Formula & System & Theory & Remark & ¹⁷O QCC (C_Q) [MHz] \\
\hline
amorphous InGaZnO4 of low density (5.53 g/cm³) & O atom (bonded to 2 In, 1 Ga and 1 Zn; 2.94 Å from the defect) at an O vacancy (charge 0; the missing O was bonded to 2 In and 2 Zn; nearest metals In at 1.6 Å, In at 1.9 Å, Zn at 2.4 Å, Zn at 3.1 Å and Ga at 3.6 Å) & LAK on r2SCAN geometries & such values missed their lab check; a learned potential made the glass & -3.18 \\